Simulation summary

We ran HSE06 on Lu3ScGe4 [Cm] (-1% biaxial strain in the (010) plane) (remark: doubtful: the average over energy may be far from the value at the Fermi level itself, and can even change the other way) and found that its density of states within about 0.2 eV of the Fermi level is 0.374 states/eV per atom.
When In5P2Sb3 [Immm] is calculated with PBEsol, the density of states within about 0.2 eV of the Fermi level is 0.514 states/eV per atom.
When Cr4Sn [I4/m] is calculated with LDA, the density of states within about 0.2 eV of the Fermi level is 0.574 states/eV per atom.
When CaAu2Al [P6_3/mmc] is calculated with PBEsol, the density of states within about 0.2 eV of the Fermi level is 0.370 states/eV per atom.
When LuAuPd4 [F-43m] is calculated with r2SCAN, the density of states within about 0.2 eV of the Fermi level is 0.565 states/eV per atom, the shear modulus (Hill average) is 58.03 GPa, the Young's modulus (Hill average) is 154.8 GPa, the elastic constant C11 is 220.1 GPa, the elastic constant C12 is 122.1 GPa and the elastic constant C44 is 64.97 GPa.
When AgHfBi2Te4 [P2/m] (at 2 GPa) is calculated with PBEsol, the density of states within about 0.2 eV of the Fermi level is 0.814 states/eV per atom.
When Y3IrZn2 [P4/mmm] is calculated with PBEsol+SOC, the density of states within about 0.2 eV of the Fermi level is 0.731 states/eV per atom.
When UFeS3 [Cmcm] is calculated with PBEsol+SOC, the density of states within about 0.2 eV of the Fermi level is 1.349 states/eV per atom, the largest spin moment on one atom is 1.497 μB and the largest orbital moment on one atom, in size is 1.760 μB.
When ScIrAl [P-62m] is calculated with r2SCAN, the density of states within about 0.2 eV of the Fermi level is 0.614 states/eV per atom, the shear modulus (Hill average) is 30.90 GPa, the Young's modulus (Hill average) is 86.65 GPa, the elastic constant C11 is 185.2 GPa, the elastic constant C12 is 122.3 GPa and the elastic constant C13 is 139.1 GPa.
We ran SCAN on YbBiO2 [R-3m] and found that its density of states within about 0.2 eV of the Fermi level is 0.277 states/eV per atom and its mean Fermi velocity is 5.408 10⁵ m/s.
We ran PBEsol on VW8 [I4/mmm] (+1.8% shear strain between [100] and [001]) and found that its density of states within about 0.2 eV of the Fermi level is 0.408 states/eV per atom, its energy relative to the unstrained cell is 2.154 meV/atom and its shear stress is 2.500 GPa.
When CoAg [R-3m] (+1.6% biaxial strain in the (0001) plane) is calculated with r2SCAN, the density of states within about 0.2 eV of the Fermi level is 0.559 states/eV per atom, the mean Fermi velocity is 5.150 10⁵ m/s, the spin polarisation near the Fermi level is -54.81 %, the largest spin moment on one atom is 2.068 μB, the orbital moment of the most magnetic element is 0.109 μB and the energy relative to the unstrained cell is 7.637 meV/atom.